First-principles data

amorphous oxide with a metal composition of In:Ga:Zn = 5:1:3, O atom (bonded to 2 In and 2 Zn; 3.05 Å from the defect) at an O vacancy holding two H (charge +2; as one H on metal and a hydroxyl; the missing O was bonded to 2 In and 2 Zn; nearest metals In at 1.9 Å, Zn at 2.1 Å, Zn at 2.2 Å, In at 2.6 Å and Zn at 3.7 Å)
functional: r2SCAN
remark: not checked against measurements; a learned potential made the glass; without the cell's charged background, about 0.2 eV higher per unit of positive charge; with the core hole its sign may differ
initial-state oxygen 1s core-electron binding energy minus its mean value in the film without defects: 0.41 eV
initial-state contribution to the O 1s binding energy shift, referenced to the same atom with no defect present: -0.01 eV

amorphous oxide with a metal composition of In:Ga:Zn = 2:3:1, O atom (bonded to 1 In and 2 Ga; 3.74 Å from the defect) at an O vacancy holding two H (charge 0; as two H on metals; the missing O was bonded to 2 In and 2 Ga; nearest metals Ga at 2.2 Å, In at 2.3 Å, In at 2.4 Å, Ga at 2.5 Å and In at 3.4 Å)
functional: r2SCAN
remark: not checked against measurements; a learned potential made the glass; with the core hole its sign may differ
initial-state oxygen 1s core-electron binding energy minus its mean value in the film without defects: -0.81 eV
initial-state contribution to the O 1s binding energy shift, referenced to the same atom with no defect present: -0.18 eV

amorphous In-Ga oxide (In:Ga = 1:5), O atom (bonded to 1 In and 2 Ga; 2.77 Å from the defect) at interstitial H (charge -1; as H on metal; nearest metals Ga at 1.5 Å, Ga at 2.2 Å, Ga at 2.6 Å, Ga at 3.2 Å and Ga at 3.3 Å)
functional: r2SCAN
remark: not checked against measurements; a learned potential made the glass; usually not the lowest form at this charge; without the cell's charged background, about 0.2 eV higher per unit of positive charge; with the core hole its sign may differ
initial-state oxygen 1s core-electron binding energy minus its mean value in the film without defects: -0.40 eV
initial-state contribution to the O 1s binding energy shift, referenced to the same atom with no defect present: 0.05 eV

amorphous In-Ga-Zn oxide (In:Ga:Zn = 2:1:2), O atom (bonded to 3 In and 1 Zn; 3.64 Å from the defect) at an O vacancy holding two H (charge +2; as one H on metal and a hydroxyl; the missing O was bonded to 2 In and 1 Zn; nearest metals In at 1.8 Å, Zn at 2.5 Å, Zn at 2.7 Å, In at 2.8 Å and Zn at 3.2 Å)
functional: r2SCAN
remark: not checked against measurements; a learned potential made the glass; the structure isn't a minimum in HSE06; includes a lasting rearrangement of the glass; without the cell's charged background, about 0.2 eV higher per unit of positive charge; with the core hole its sign may differ
initial-state oxygen 1s core-electron binding energy minus its mean value in the film without defects: 0.56 eV
initial-state contribution to the O 1s binding energy shift, referenced to the same atom with no defect present: 0.07 eV